Calculated properties

Task: estimate the r2SCAN meta-GGA result for MgNi4Sn in F-43m.
Answer: Drude plasma frequency 4.23 eV, Fermi velocity v_F (rms) 2.95 ×10⁵ m/s and bulk resistivity × electron mean free path 8.51 ×10⁻¹⁶ Ω m²

Task: estimate the r2SCAN meta-GGA result for La4CuAl in P21/m.
Answer: Drude plasma frequency 2.31 eV, Fermi velocity v_F (rms) 2.53 ×10⁵ m/s, bulk resistivity × electron mean free path 25.0 ×10⁻¹⁶ Ω m², minimum plasma frequency 2.20 eV, max. plasma freq. 2.43 eV and ρλ product along the best axis 22.5 ×10⁻¹⁶ Ω m²

Task: estimate the r2SCAN+rVV10 result for RaVSeS2 in Amm2, #38.
Answer: Drude plasma frequency 1.48 eV, Fermi velocity v_F (rms) 2.11 ×10⁵ m/s, bulk resistivity × electron mean free path 52.1 ×10⁻¹⁶ Ω m², minimum plasma frequency 0.64 eV, max. plasma freq. 2.18 eV and ρλ product along the best axis 24.6 ×10⁻¹⁶ Ω m²

Task: estimate the r2SCAN meta-GGA result for Ba2CaBiO5 in Cmc21, #36.
Answer: Drude plasma frequency 1.62 eV, Fermi velocity v_F (rms) 4.19 ×10⁵ m/s, bulk resistivity × electron mean free path 78.4 ×10⁻¹⁶ Ω m², minimum plasma frequency 0.37 eV, max. plasma freq. 2.75 eV and ρλ product along the best axis 27.2 ×10⁻¹⁶ Ω m²